Computed values

1. La3Al4Ge4 (space group C2/m): r2SCAN La 5d orbital occupancy per atom 2.3, occupied La 5d band center relative to the Fermi level -2.22 eV, La 4f orbital occupancy per atom 0.2, occupied La 4f band center relative to the Fermi level -1.66 eV, Al 3p orbital occupancy per atom 1.9, occupied Al 3p band center relative to the Fermi level -3.69 eV
2. ZrNb₂C₃ (space group Immm, no. 71): r2SCAN Zr 4d orbital occupancy per atom 2.8, Nb 4d orbital occupancy per atom 3.8, C 2p orbital occupancy per atom 3.3, occupied C 2p band center relative to the Fermi level -4.03 eV
3. Fr₃Pu₂Cl₈ (space group P1̄, no. 2): r²SCAN+U Pu 6d orbital occupancy per atom 1.3, Pu 5f orbital occupancy per atom 5.6, centroid of the occupied Pu 5f PDOS (E_VBM = 0) -1.30 eV, Cl 3p orbital occupancy per atom 5.5, centroid of the occupied Cl 3p PDOS (E_VBM = 0) -4.88 eV
4. Ca₂BiIrO₆ (space group R3̄, no. 148): r2SCAN Bi 6s orbital occupancy per atom 1.7, centroid of the occupied Bi 6s PDOS (E_VBM = 0) -9.13 eV, Bi 6p orbital occupancy per atom 1.3, centroid of the occupied Bi 6p PDOS (E_VBM = 0) -5.13 eV, Ir 5d orbital occupancy per atom 6.4, centroid of the occupied Ir 5d PDOS (E_VBM = 0) -4.43 eV
5. InSnF₃ (space group Cmcm, no. 63): r²SCAN+rVV10 In 5s orbital occupancy per atom 1.7, centroid of the occupied In 5s PDOS (E_VBM = 0) -1.47 eV, In 5p orbital occupancy per atom 0.6, centroid of the occupied In 5p PDOS (E_VBM = 0) -3.83 eV, Sn 5s orbital occupancy per atom 1.5, centroid of the occupied Sn 5s PDOS (E_VBM = 0) -4.43 eV
6. Sr₃WO₆ (space group P2₁/c, no. 14): r2SCAN W 5d orbital occupancy per atom 3.0, centroid of the occupied W 5d PDOS (E_VBM = 0) -3.78 eV, O 2p orbital occupancy per atom 5.1, centroid of the occupied O 2p PDOS (E_VBM = 0) -1.71 eV
7. Pd₄Pt₂Cu₃ (space group C2/m, no. 12): r2SCAN Pd 4d orbital occupancy per atom 9.4, occupied Pd 4d band center relative to the Fermi level -2.47 eV, Pt 5d orbital occupancy per atom 9.0, occupied Pt 5d band center relative to the Fermi level -3.04 eV, Cu 3d orbital occupancy per atom 9.7, occupied Cu 3d band center relative to the Fermi level -2.16 eV
8. NbRuAs (space group Pnma, no. 62): r2SCAN As 4p orbital occupancy per atom 3.4, occupied As 4p band center relative to the Fermi level -5.38 eV
9. Ca3Fe2Ni4 (space group C2/m): r2SCAN Fe 3d orbital occupancy per atom 6.7, occupied Fe 3d band center relative to the Fermi level -2.95 eV, Ni 3d orbital occupancy per atom 9.0, occupied Ni 3d band center relative to the Fermi level -1.96 eV
10. LaCuAgZn3 (space group P-6m2): r2SCAN Ag 4d orbital occupancy per atom 9.8, occupied Ag 4d band center relative to the Fermi level -5.42 eV, Zn 3d orbital occupancy per atom 10, occupied Zn 3d band center relative to the Fermi level -7.38 eV
11. Nb6FeSn (space group Pm-3): r2SCAN Nb 4d orbital occupancy per atom 4.3, occupied Nb 4d band center relative to the Fermi level -1.96 eV, Fe 3d orbital occupancy per atom 6.5, occupied Fe 3d band center relative to the Fermi level -2.64 eV, Sn 5s orbital occupancy per atom 1.2, occupied Sn 5s band center relative to the Fermi level -8.64 eV
12. Nb₂Ru₃Zn₂ (space group C2/m, no. 12): r2SCAN Nb 4d orbital occupancy per atom 4.2, occupied Nb 4d band center relative to the Fermi level -3.08 eV, Ru 4d orbital occupancy per atom 7.4, occupied Ru 4d band center relative to the Fermi level -2.66 eV, Zn 3d orbital occupancy per atom 9.9, occupied Zn 3d band center relative to the Fermi level -7.33 eV
13. MgPd₂Ga (space group Cmcm, no. 63): r2SCAN Pd 4d orbital occupancy per atom 9.5, occupied Pd 4d band center relative to the Fermi level -3.51 eV, Ga 4s orbital occupancy per atom 1.2, occupied Ga 4s band center relative to the Fermi level -7.25 eV, Ga 4p orbital occupancy per atom 2.5, occupied Ga 4p band center relative to the Fermi level -3.64 eV
14. CuAl (space group I4₁/amd, no. 141): r2SCAN Cu 3d orbital occupancy per atom 9.7, occupied Cu 3d band center relative to the Fermi level -4.10 eV, Al 3p orbital occupancy per atom 2.6, occupied Al 3p band center relative to the Fermi level -4.55 eV
15. Pr₂GeO₄(CN₂) (space group P1̄, no. 2): r2SCAN C 2p orbital occupancy per atom 1.9, centroid of the occupied C 2p PDOS (E_VBM = 0) -4.48 eV, O 2p orbital occupancy per atom 4.9, centroid of the occupied O 2p PDOS (E_VBM = 0) -2.91 eV, N 2p orbital occupancy per atom 3.9, centroid of the occupied N 2p PDOS (E_VBM = 0) -2.78 eV
16. In₂Ga₃As₃S₃ (space group Pmm2, no. 25): r²SCAN+rVV10 In 5s orbital occupancy per atom 1.0, centroid of the occupied In 5s PDOS (E_VBM = 0) -6.19 eV, In 5p orbital occupancy per atom 1.5, Ga 4s orbital occupancy per atom 1.0, centroid of the occupied Ga 4s PDOS (E_VBM = 0) -7.08 eV, Ga 4p orbital occupancy per atom 1.8
17. Ca₂Ni₂Al (space group C2/c, no. 15): r2SCAN Ni 3d orbital occupancy per atom 9.0, occupied Ni 3d band center relative to the Fermi level -1.63 eV, Al 3p orbital occupancy per atom 2.9, occupied Al 3p band center relative to the Fermi level -2.34 eV
18. C24H24Cl6Cu2N4O8 (space group P-1): r²SCAN+rVV10 C 2p orbital occupancy per atom 2.6, centroid of the occupied C 2p PDOS (E_VBM = 0) -5.70 eV, O 2p orbital occupancy per atom 4.7, centroid of the occupied O 2p PDOS (E_VBM = 0) -4.34 eV, Cl 3p orbital occupancy per atom 5.1, centroid of the occupied Cl 3p PDOS (E_VBM = 0) -3.78 eV
19. Mn4PdS8 (space group C2/m): r2SCAN Mn 3d orbital occupancy per atom 5.3, occupied Mn 3d band center relative to the Fermi level -3.73 eV, Pd 4d orbital occupancy per atom 8.9, occupied Pd 4d band center relative to the Fermi level -3.33 eV, S 3p orbital occupancy per atom 4.6, occupied S 3p band center relative to the Fermi level -3.78 eV
20. Sr₂MgAl (space group Fm3̄m, no. 225): r2SCAN Al 3p orbital occupancy per atom 3.4, occupied Al 3p band center relative to the Fermi level -0.92 eV
21. CaPb2SnBr8 (space group P2/m): r²SCAN+rVV10 Br 4p orbital occupancy per atom 5.5, centroid of the occupied Br 4p PDOS (E_VBM = 0) -2.33 eV
22. AmMgH₄ (space group Cmc2₁, no. 36): r2SCAN Am 6d orbital occupancy per atom 2.0, occupied Am 6d band center relative to the Fermi level -4.82 eV, Am 5f orbital occupancy per atom 6.8, occupied Am 5f band center relative to the Fermi level -0.77 eV, H 1s orbital occupancy per atom 1.3, occupied H 1s band center relative to the Fermi level -5.10 eV
23. CsTl₃Po₂ (space group Immm, no. 71): r²SCAN+rVV10 Cs 5p orbital occupancy per atom 5.9, centroid of the occupied Cs 5p PDOS (E_VBM = 0) -9.48 eV, Tl 6s orbital occupancy per atom 1.8, centroid of the occupied Tl 6s PDOS (E_VBM = 0) -5.67 eV, Tl 6p orbital occupancy per atom 1.2, centroid of the occupied Tl 6p PDOS (E_VBM = 0) -3.24 eV
24. Ba₂IrPtSn₄ (space group Amm2, no. 38): r2SCAN Ba 5p orbital occupancy per atom 6.0, occupied Ba 5p band center relative to the Fermi level -13.95 eV, Ir 5d orbital occupancy per atom 8.3, occupied Ir 5d band center relative to the Fermi level -2.42 eV, Pt 5d orbital occupancy per atom 9.1, occupied Pt 5d band center relative to the Fermi level -3.47 eV
25. LaNiRhSbAs (space group P4/nmm): r2SCAN La 5d orbital occupancy per atom 2.3, occupied La 5d band center relative to the Fermi level -3.03 eV, La 4f orbital occupancy per atom 0.2, occupied La 4f band center relative to the Fermi level -2.06 eV, Ni 3d orbital occupancy per atom 8.9, occupied Ni 3d band center relative to the Fermi level -2.26 eV
26. NiCu₂Au₄ (space group I4/mmm, no. 139): r2SCAN Ni 3d orbital occupancy per atom 9.0, occupied Ni 3d band center relative to the Fermi level -1.06 eV, Cu 3d orbital occupancy per atom 9.8, occupied Cu 3d band center relative to the Fermi level -2.47 eV, Au 5d orbital occupancy per atom 9.7, occupied Au 5d band center relative to the Fermi level -4.59 eV
27. BaCrAsO₆ (space group P312, no. 149): r²SCAN+U Ba 5p orbital occupancy per atom 5.9, centroid of the occupied Ba 5p PDOS (E_VBM = 0) -10.41 eV, Cr 3d orbital occupancy per atom 3.9, centroid of the occupied Cr 3d PDOS (E_VBM = 0) -3.42 eV, As 4s orbital occupancy per atom 0.6, centroid of the occupied As 4s PDOS (E_VBM = 0) -8.95 eV
28. GdNi₂SiH (space group Cmcm, no. 63): r2SCAN Gd 5d orbital occupancy per atom 2.3, occupied Gd 5d band center relative to the Fermi level -3.26 eV, Gd 4f orbital occupancy per atom 7.1, occupied Gd 4f band center relative to the Fermi level -5.21 eV, Ni 3d orbital occupancy per atom 8.9, occupied Ni 3d band center relative to the Fermi level -2.27 eV
29. Sn₂SeS₃ (space group Cm, no. 8): r²SCAN+rVV10 Sn 5s orbital occupancy per atom 1.2, centroid of the occupied Sn 5s PDOS (E_VBM = 0) -7.58 eV, Sn 5p orbital occupancy per atom 2.0, Se 4p orbital occupancy per atom 4.4, centroid of the occupied Se 4p PDOS (E_VBM = 0) -1.79 eV, S 3p orbital occupancy per atom 4.5
30. hexagonal MnNiGa (space group P6₃/mmc, no. 194): r2SCAN Mn 3d orbital occupancy per atom 5.6, occupied Mn 3d band center relative to the Fermi level -3.03 eV, Ni 3d orbital occupancy per atom 8.9, occupied Ni 3d band center relative to the Fermi level -2.09 eV, Ga 4s orbital occupancy per atom 1.3, occupied Ga 4s band center relative to the Fermi level -7.33 eV
31. La₃FeAl₃Si₂ (space group P6̄2m, no. 189): r2SCAN Al 3p orbital occupancy per atom 2.1, occupied Al 3p band center relative to the Fermi level -2.84 eV, Si 3p orbital occupancy per atom 2.9, occupied Si 3p band center relative to the Fermi level -2.14 eV
32. Ba₂Ir₃PdSb₄ (space group P4̄m2, no. 115): r2SCAN Sb 5s orbital occupancy per atom 1.6, occupied Sb 5s band center relative to the Fermi level -9.94 eV, Sb 5p orbital occupancy per atom 3.6, occupied Sb 5p band center relative to the Fermi level -3.67 eV